r2SCAN meta-GGA run on monoclinic LiCuPuS₃ (space group #11) finished: net magnetization = 0.7 Bohr magnetons per atom
r2SCAN+rVV10 run on rhombohedral Ti₃VSe₈ (space group #166) finished: net magnetization = 0.0 Bohr magnetons per atom
r2SCAN meta-GGA run on tetragonal YB (space group #123) finished: net magnetization = 0.1 Bohr magnetons per atom
r2SCAN meta-GGA run on orthorhombic SrCa₂RhO₅ (space group #71) finished: net magnetization = 0.0 Bohr magnetons per atom
r2SCAN+U+rVV10 run on trigonal MnSnGeCl₆ (space group #163) finished: net magnetization = 0.0 Bohr magnetons per atom
r2SCAN+U+rVV10 run on cubic Cs₂KFeCl₆ (space group #225) finished: net magnetization = 0.0 Bohr magnetons per atom
r2SCAN meta-GGA run on monoclinic Na₃NpV₂Se₆ (space group #12) finished: net magnetization = 0.7 Bohr magnetons per atom
r2SCAN+U run on rhombohedral CeMn₂SnO₆ (space group #146) finished: net magnetization = 0.0 Bohr magnetons per atom
r2SCAN+rVV10 run on monoclinic UZrS₄ (space group #12) finished: net magnetization = 0.3 Bohr magnetons per atom
r2SCAN meta-GGA run on monoclinic Cr₂Rh₃Ir₄ (space group #12) finished: net magnetization = 0.0 Bohr magnetons per atom
r2SCAN meta-GGA run on Li2CeSnS4 (space group P2/m) finished: net magnetization = 0.1 Bohr magnetons per atom
r2SCAN meta-GGA run on Cs2Hg3CdF12 (space group R-3m) finished: net magnetization = 0.0 Bohr magnetons per atom
r2SCAN meta-GGA run on cubic RuIrZnGa (space group #216) finished: net magnetization = 0.0 Bohr magnetons per atom
r2SCAN meta-GGA run on La5Zn2Te (space group I4/mcm) finished: net magnetization = 0.0 Bohr magnetons per atom
r2SCAN meta-GGA run on tetragonal Sr₂CaGa (space group #82) finished: net magnetization = 0.1 Bohr magnetons per atom
r2SCAN+rVV10 run on orthorhombic GdSeCl (space group #59) finished: net magnetization = 0.0 Bohr magnetons per atom